Calculated properties

When the aqueous-phase peroxyacetic acid oxidation of the Si-H bond in a SiH(GeH3)2-H cluster representing SiGe (+3 explicit H2O, 1 M etchant, 1-step oxidation) is calculated with ωB97M-V/C-PCM//B3LYP-D4 (remark: this method missed its lab check), the Gibbs energy barrier ΔG‡ from separated reactants, new Si-O and H-O bonds, cleaved Si-H and O-O bonds and H transfer, 25 °C is 152.7 kJ mol⁻¹.
When the aqueous oxidation of the Si-H bond of Si(SiH3)(SnH3)(OH)-H (a cluster model of SiGeSn) by H2O2 (3 further explicit waters, etchant at 1 mol/L, one-step oxidation) is calculated with LC-ωPBE-D3(BJ)/SMD//B3LYP-D4 (remark: this method missed its lab check), the relative free energy of the TS (Si-H and O-O cleavage with Si-O and H-O formation, separated reactants = 0, 25 °C) is 155.3 kJ mol⁻¹.
We ran ωB97M-V/SMD//B3LYP-D4 on the aqueous cleavage of the Ta-O bond of TaO(OH)2-OTaO(OH)2 (a cluster model of Ta2O5) by OH⁻ (2 further explicit waters, etchant at 1 mol/L, hydrolysis) (remark: this method missed its lab check; in ωB97M-V/SMD it lies below a neighboring minimum, so is no barrier from that side; includes the metal's uptake of water; the metal may hold too few waters; forms with a further bridge, which can be much lower, were left out) and found that its TS ΔG relative to infinitely separated reactants, Ta-O cleavage and H transfer, 25 °C is -76.8 kJ mol⁻¹.
When OH⁻-mediated Ti–O bond cleavage in the Ti(OH)3-OSi(OH)3 cluster model of titanium silicate in aqueous solution (3 more waters included explicitly, 1 mol dm⁻³ etchant, proceeds by hydrolysis) is calculated with ωB97M-V/C-PCM//B3LYP-D4 (remark: this method missed its lab check; the vibrations don't confirm a saddle; includes the metal's uptake of water; the metal may hold too few waters; forms with a further bridge, which can be much lower, were left out), the ΔG‡ (Ti–O cleavage, 25 °C, vs. separated reactants) is -34.2 kJ mol⁻¹.